Compound & Space group & System & Theory & Remark & Result \\
\hline
Y3Fe8Ni & R-3m & neutral Fe vacancy (7-fold site), 36-atom cell & HSE06 & - & density of states within about 0.4 eV of the Fermi energy 0.451 states/eV per atom; spin polarization P close to the Fermi level -34.47 %; total spin moment per cell 55.27 μB; largest local spin magnetic moment μ_spin 2.950 μB \\
MnGa2SbO8 & #65 & - & HISS & doubtful: the cell's symmetry or starting geometry may have kept it from a lower structure & density of states within about 0.4 eV of the Fermi energy 0.114 states/eV per atom; spin polarization P close to the Fermi level 100 % \\
magnesium yttrium sulfide MgY2S3 & #164 & neutral point defect Y_i, 24-atom cell & LDA & - & density of states within about 0.4 eV of the Fermi energy 0.396 states/eV per atom \\
molybdenum silicide Mo5Si3 & #15 & point defect Au_Mo (6-fold site), 1 in 20 & r2SCAN & - & density of states within about 0.4 eV of the Fermi energy 0.623 states/eV per atom \\
L12 Ni3Ge & - & - & LAK & - & density of states within about 0.4 eV of the Fermi energy 0.657 states/eV per atom \\
A15 Ti3Au & - & - & HSE06 & - & density of states within about 0.4 eV of the Fermi energy 0.651 states/eV per atom \\
palladium bismuth telluride Pd2BiTe3 & #164 & - & LDA & - & density of states within about 0.4 eV of the Fermi energy 0.497 states/eV per atom \\
VRh3 & P63/mmc & neutral N interstitial, 24-atom cell & r2SCAN & - & density of states within about 0.4 eV of the Fermi energy 0.725 states/eV per atom \\
MnAu4Ag intermetallic & #123 & point defect Ni_Mn, 1 in 4 & PBEsol & not the ground state & density of states within about 0.4 eV of the Fermi energy 0.383 states/eV per atom; spin polarization P close to the Fermi level -24.00 %; total spin moment per cell 12.78 μB; largest local spin magnetic moment μ_spin 3.986 μB \\
CaMgAgGa intermetallic & #216 & point defect Cd_Ag, 1 in 8 & PBEsol & - & density of states within about 0.4 eV of the Fermi energy 0.413 states/eV per atom \\
CaIrGa3 intermetallic & #107 & neutral point defect V_Ga (8-fold site), 25-atom cell & PBEsol & - & density of states within about 0.4 eV of the Fermi energy 0.499 states/eV per atom \\
Ti6IrPd & Pm-3 & Ag substituting for Ir, 1 in 4 & SG4 & - & density of states within about 0.4 eV of the Fermi energy 1.328 states/eV per atom \\
Cu2NiGeO5 & #12 & - & PBEsol & - & density of states within about 0.4 eV of the Fermi energy 0.334 states/eV per atom; spin polarization P close to the Fermi level -8.60 %; largest local spin magnetic moment μ_spin 1.524 μB \\
Ir3Te2 & R32 & - & MS2 & - & density of states within about 0.4 eV of the Fermi energy 0.775 states/eV per atom \\
VRu2Zn intermetallic & #123 & point defect Hf_V, 25% Hf & HSE06 & - & density of states within about 0.4 eV of the Fermi energy 0.560 states/eV per atom \\
manganese nitride Mn6N & #12 & - & vdW-DF-cx & - & density of states within about 0.4 eV of the Fermi energy 1.151 states/eV per atom \\